compound, space group, theory, remark, magnetic moment [μB per atom]
cubic PaGe, Fm-3m, PBEsol, -, 0.00
rhombohedral Sr6MgAl6HfO18, R-3, r²SCAN, -, 0.00
tetragonal LiAlSi2As4, I-4, r²SCAN, -, 0.00
rhombohedral CaNd3Te4, R-3m, r²SCAN, 4f moments left out, 0.00
InGa18AlN20, Pmm2, r²SCAN, -, 0.00
orthorhombic Li5GeP3, Imm2, r²SCAN, -, 0.00
wakefieldite (YVO4), -, r2SCAN+U, -, 0.00
cubic Sc3Se4, Pm-3m, r²SCAN, -, 0.00